r2SCAN + transition-state theory with a kT/h prefactor run on a Ga dangling bond (backed by three N) near the interface of SiO2 on the polar faces of Al0.25Ga0.75N, 0.6 Å into the Al0.25Ga0.75N from interface 1, the metal face, (0001), of Al0.25Ga0.75N against SiO2, total charge 0, reaction: among the atoms of Ga-Cl + H2O, a step that breaks Al-Cl and forms Al-O (remark: one path at one site in one model; a more direct path may be much lower; may include a change elsewhere in the stack; the reactants have a lower arrangement; not checked against measurements) finished: log₁₀ k₊ (k₊ in s⁻¹) at 125 °C = 8.1, log₁₀ k₊ (k₊ in s⁻¹) at 400 °C = 10.3
HSE06 + transition-state theory with a kT/h prefactor run on a Si dangling bond (backed by one Ge, one O and one Si) near the interface of HfO2/SiO2 on Si0.75Ge0.25(001) strained to Si, 0.6 Å into the Si0.75Ge0.25 from interface 1, the upper (001) face of Si0.75Ge0.25 against SiO2, total charge 0, reaction: Si-F → bare Si + F in a nearby bond (remark: one path at one site in one model; more than one step, with one saddle converged; a lower spin state wasn't relaxed; not checked against measurements) finished: log₁₀ k₊ (k₊ in s⁻¹) at 125 °C = -25.3, log₁₀ k₊ (k₊ in s⁻¹) at 400 °C = -9.5, decimal log of the backward reaction rate in 1/s at 125 °C = 3.9, decimal log of the backward reaction rate in 1/s at 400 °C = 7.8